According to HISS+SOC, CoPtSi4 (P4/mmm) (at 12 GPa) has a theoretical band gap of 0.00 eV.